Simulation summary

Ag3Cu2Al3 [P3m1], neutral Cu vacancy (next to 3 Al and 9 Cu), 32-atom cell, from the pure elements by MACE-MPA-0 (machine-learned potential) => E_form 0.88 eV
trigonal Cd4Zn2Se5Te [P3m1], neutral Cd-on-Zn antisite (CdZn) (next to 4 Se), 36-atom cell, from the pure elements by optB86b-vdW (remark: doubtful: it includes the strain energy of another functional's geometry) => E_form 0.01 eV